reaction Ru(C2H5)Cp(CO)2* → Ru(cyclo[CCHCHCHCH])(C2H5)(CO)2* + H* on Ru(0001) by rev-vdW-DF2 => C-H distance in the transition state (breaking bond) 1.46 Å, magnitude of the transition state's imaginary frequency (rigid slab) 763 cm-1, net Bader charge on the adsorbate in the transition state -1.05 e, zero-point correction to the forward barrier -0.19 eV